DFT results

Within r²SCAN+U, monoclinic KNiO$_{8}$Tc$_{2}$ (space group C2/m) is found to have a saturation magnetic polarisation J$_{s}$ of 0.061 T and a Fermi-level spin polarization of -100 %.
Within r2SCAN, LaCo3Ni2 (space group P6/mmm) is found to have a saturation magnetic polarisation J$_{s}$ of 0.69 T and a Fermi-level spin polarization of -65 %.
tetragonal CrFeNi (space group I4mm) was studied in r2SCAN, where its saturation magnetic polarisation J$_{s}$ equals 0.006 T and its Fermi-level spin polarization equals 88 %.
orthorhombic Sc$_{13}$Zr$_{3}$ (space group Amm2) was studied in r2SCAN, where its saturation magnetic polarisation J$_{s}$ equals 0.20 T and its Fermi-level spin polarization equals 9 %.